{"formula": "gas-phase reaction MoO2(CH3O)Cl + CH3OH → MoO2(CH3O)2 + HCl", "xc": "ωB97X-D3(BJ)", "length of the new molybdenum–oxygen bond in the first reaction product [Å]": 1.85, "MBO of the newly formed Mo–O bond in product 1": 0.89, "Hirshfeld charge of Mo in the first product [e]": 1.00, "newly formed H–Cl bond distance in product 2 [Å]": 1.28, "MBO(H–Cl) for the new bond in the second product": 0.99}